Within PBE, indium aluminum antimonide (InAl₂Sb₃) (Cm, monoclinic) is found to have an average electron effective mass of 0.15 m0.

ordered Hf₀.₅Zr₀.₅O₂ (I4₁/a, tetragonal) was studied in PBE, where its average electron effective mass equals 0.87 m0.

Experimentally, Nb2O5 (α) has an electron mass of 4 m_e (oxygen-deficient, n-type, Seebeck effect). Within revTPSS, Nb2O5 (Pbam) (+0.5% uniaxial strain along [010]) is found to have an average electron effective mass of 1.02 m0.

As1 B3 P1 Sb1 (P3m1, trigonal) was studied in PBEsol, where its average electron effective mass equals 0.31 m0.

gallium aluminum phosphide (Ga₂AlP₃) (P6₃mc, hexagonal) was studied in PBEsol+D3(BJ), where its average electron effective mass equals 0.32 m0.

chromium aluminum oxide (CrAl₃O₆) (R3, rhombohedral) (at 1.5 GPa) was studied in PBE (remark: doubtful: the k-points may have missed a band edge, or a crossing of bands), where its average electron effective mass equals 2.77 m0.

ordered Sc₀.₅In₀.₂₅Ga₀.₁₂₅Al₀.₁₂₅N (Cm, monoclinic) was studied in LDA (remark: doubtful), where its average electron effective mass equals 0.41 m0.

Within SCAN, Ca2GeO4 (Pbam) is found to have an average electron effective mass of 0.40 m0.

ScAlO₃ (scandium aluminate) (Cm, monoclinic) (constrained to the ScGaO₃ lattice) was studied in PBE (remark: doubtful), where its average electron effective mass equals 1.16 m0.

Within LAK, cesium cadmium lead bromide (Cs₂CdPbBr₆) (Fm-3m, cubic) is found to have an average electron effective mass of 0.29 m0.

Mg2CdZn5O8 (Cm) (+1% biaxial strain in the (001) plane) was studied in PBEsol, where its average electron effective mass equals 0.18 m0.

Ge1 Hf1 O8 Si2 (P2/m, monoclinic) was studied in WC, where its average electron effective mass equals 0.56 m0.

Within r2SCAN+D3(BJ), Mg₂GeO₄ (magnesium orthogermanate) (P-3m1, trigonal) (-0.8% [11-20] uniaxial strain) is found to have an average electron effective mass of 0.40 m0.

O6 Pb2 Si1 Ti1 (P4/mmm, tetragonal) was studied in vdW-DF-C09 (remark: doubtful), where its average electron effective mass equals 0.60 m0.

layered lithium cobalt oxide (R-3m, rhombohedral) (biaxially strained by -1.5% in the (11-20) plane) was studied in PBEsol, where its average electron effective mass equals 1.55 m0.

Within r2SCAN+D3(BJ), Cd2I3Cl (R-3m) (+0.8% biaxial strain in the (0001) plane) is found to have an average electron effective mass of 0.45 m0.

Within SCAN, a 2D sheet of tin mercury selenide (SnHgSe₂) is found to have an average electron effective mass of 0.37 m0.

Within PBE+D3(BJ), AlBN2 (P-3m1) is found to have an average electron effective mass of 0.85 m0.

Within PBE, Be3 Cd3 S1 Se5 (P3m1, trigonal) is found to have an average electron effective mass of 0.15 m0.

Within r2SCAN+D3(BJ), In3GaSe2S2 (P3m1) is found to have an average electron effective mass of 0.15 m0.

2H-aluminum nitride was studied in PBEsol, where its average electron effective mass equals 0.30 m0.

As measured, unstrained SiC (phase not stated) has an electron mass of 0.6 m_e (mean value). Within r²SCAN, 2H-silicon carbide (P6₃mc, hexagonal) (biaxially strained by +0.75% in the (0001) plane) is found to have an average electron effective mass of 0.35 m0.

Within PW91, BaGa2ZrO6 (P4/mmm) (on the lattice of BaAl2ZrO6) is found to have an average electron effective mass of 0.56 m0.

MgZn7S6Se2 (P3m1) (-1.5% biaxial strain in the (0001) plane) was studied in r2SCAN+rVV10, where its average electron effective mass equals 0.19 m0.